{"formula": "RbInTe2(301) surface", "sg": "I4/mcm", "xc": "r2SCAN+rVV10", "surface energy [J/m²]": 0.36}
{"formula": "BaScO3(211) surface", "sg": "Pm-3m", "xc": "r2SCAN", "surface energy [J/m²]": 0.80}
{"formula": "Mo3Ni2N", "sg": "P4132", "case": "(100) surface, no spin", "xc": "r2SCAN", "surface energy [J/m²]": 2.91}
{"formula": "ZnIn4P4S(11-23) surface", "sg": "R3m", "xc": "r2SCAN+rVV10", "remark": "may be polar", "surface energy [J/m²]": 0.94}
{"formula": "perovskite-type LuRh3B(100) surface", "xc": "PBEsol", "surface energy [J/m²]": 2.38}
{"formula": "Zr2I3Br", "sg": "Pmn21", "case": "(001) surface", "xc": "r2SCAN", "surface energy [J/m²]": 0.03}
{"formula": "Bi11GaF36", "sg": "C2", "case": "(001) surface", "xc": "r2SCAN", "surface energy [J/m²]": 0.36}
{"formula": "L12 Pt3Cu(211) surface", "xc": "r2SCAN+rVV10", "surface energy [J/m²]": 2.34}